Simulation summary

When LiAgSc2Se4 (I-4) is calculated with MACE-MPA-0 (machine-learned potential), the elastic tensor component C44 is 11.79 GPa, the ν_VRH is 0.382, the longitudinal sound speed in the polycrystalline material is 3.371 km s⁻¹, the transverse wave speed cT in a polycrystalline solid is 1.476 km s⁻¹ and the Debye temperature from elastic constants is 163.7 K.
When HfPdMnGa (F-43m) is calculated with r2SCAN, the elastic tensor component C44 is 89.63 GPa, the ν_VRH is 0.304, the longitudinal sound speed in the polycrystalline material is 4.980 km s⁻¹, the transverse wave speed cT in a polycrystalline solid is 2.644 km s⁻¹ and the Debye temperature from elastic constants is 357.1 K.
We ran PET-OMat-S (machine-learned potential) on Zr4AuC2As (P-6m2) and found that its elastic tensor component C44 is 67.00 GPa, its ν_VRH is 0.303, its longitudinal sound speed in the polycrystalline material is 5.387 km s⁻¹, its transverse wave speed cT in a polycrystalline solid is 2.864 km s⁻¹ and its Debye temperature from elastic constants is 371.8 K.
We ran PET-OMat-S (machine-learned potential) on Lu6ZnIn2 (P-62m) and found that its elastic tensor component C44 is 32.38 GPa, its ν_VRH is 0.338, its longitudinal sound speed in the polycrystalline material is 2.937 km s⁻¹, its transverse wave speed cT in a polycrystalline solid is 1.452 km s⁻¹ and its Debye temperature from elastic constants is 163.4 K.
When Fe7Ni2 (P-3m1) is calculated with PET-OMat-S (machine-learned potential), the elastic tensor component C44 is 56.50 GPa, the ν_VRH is 0.319, the longitudinal sound speed in the polycrystalline material is 5.491 km s⁻¹, the transverse wave speed cT in a polycrystalline solid is 2.830 km s⁻¹ and the Debye temperature from elastic constants is 417.8 K.
When body-centered cubic Li is calculated with WC, the elastic tensor component C44 is 10.89 GPa and the ν_VRH is 0.355. As measured, it has a C44 of 8.78 GPa (bcc, single crystal, 298 K) and a Poisson's ratio of 0.36 (bcc, polycrystal, derived from measured elastic moduli).
We ran MACE-MPA-0 (machine-learned potential) on Sr2TaO4 (I4/mmm) and found that its elastic tensor component C44 is 43.87 GPa, its ν_VRH is 0.315, its longitudinal sound speed in the polycrystalline material is 5.439 km s⁻¹, its transverse wave speed cT in a polycrystalline solid is 2.827 km s⁻¹ and its Debye temperature from elastic constants is 383.6 K.
When Ti5Ta4Ir (P4/mmm) is calculated with MACE-MPA-0 (machine-learned potential), the elastic tensor component C44 is 46.71 GPa and the ν_VRH is 0.410.
When MoNi3 (R-3m) (in the MoPd3 lattice) is calculated with EAM (force field), the elastic tensor component C44 is 13.47 GPa, the ν_VRH is 0.385, the longitudinal sound speed in the polycrystalline material is 3.623 km s⁻¹, the transverse wave speed cT in a polycrystalline solid is 1.567 km s⁻¹ and the Debye temperature from elastic constants is 211.7 K.
We ran PET-MAD-S 1.6 (machine-learned potential) on Li2PbF6 (P321) and found that its elastic tensor component C44 is 19.58 GPa, its ν_VRH is 0.297, its longitudinal sound speed in the polycrystalline material is 3.644 km s⁻¹, its transverse wave speed cT in a polycrystalline solid is 1.958 km s⁻¹ and its Debye temperature from elastic constants is 285.5 K.
When WCo2Pt (P4/mmm) is calculated with r2SCAN (remark: doubtful: a missing or small moment may come from starting with too little spin, or none), the elastic tensor component C44 is 191.8 GPa.
When CdZn2HgS4 (I-4) is calculated with PET-MAD-S 1.6 (machine-learned potential), the elastic tensor component C44 is 32.65 GPa, the ν_VRH is 0.348, the longitudinal sound speed in the polycrystalline material is 4.248 km s⁻¹, the transverse wave speed cT in a polycrystalline solid is 2.052 km s⁻¹ and the Debye temperature from elastic constants is 243.5 K.
We ran MACE-MPA-0 (machine-learned potential) on Ru5Ir2Ni (R-3m) and found that its elastic tensor component C44 is 47.23 GPa, its ν_VRH is 0.389, its longitudinal sound speed in the polycrystalline material is 5.465 km s⁻¹, its transverse wave speed cT in a polycrystalline solid is 2.331 km s⁻¹ and its Debye temperature from elastic constants is 324.7 K.
We ran PET-MAD-S 1.6 (machine-learned potential) on InScPt2Ga2 (P-3m1) and found that its elastic tensor component C44 is 18.07 GPa, its ν_VRH is 0.381, its longitudinal sound speed in the polycrystalline material is 3.682 km s⁻¹, its transverse wave speed cT in a polycrystalline solid is 1.613 km s⁻¹ and its Debye temperature from elastic constants is 209.8 K.
When In2BiP (P-4m2) is calculated with LDA, the elastic tensor component C44 is 23.12 GPa, the ν_VRH is 0.329, the longitudinal sound speed in the polycrystalline material is 3.483 km s⁻¹, the transverse wave speed cT in a polycrystalline solid is 1.759 km s⁻¹ and the Debye temperature from elastic constants is 187.5 K.
When Ru2CoCu5 (P3m1) is calculated with PET-OMat-S (machine-learned potential), the elastic tensor component C44 is 54.40 GPa, the ν_VRH is 0.320, the longitudinal sound speed in the polycrystalline material is 5.212 km s⁻¹, the transverse wave speed cT in a polycrystalline solid is 2.679 km s⁻¹ and the Debye temperature from elastic constants is 385.8 K.